Calculated properties

DFT-PBE gives GeSi2O6 in C2 (remark: doubtful) a hole mass (harmonic mean over directions) of 3.424 m_e.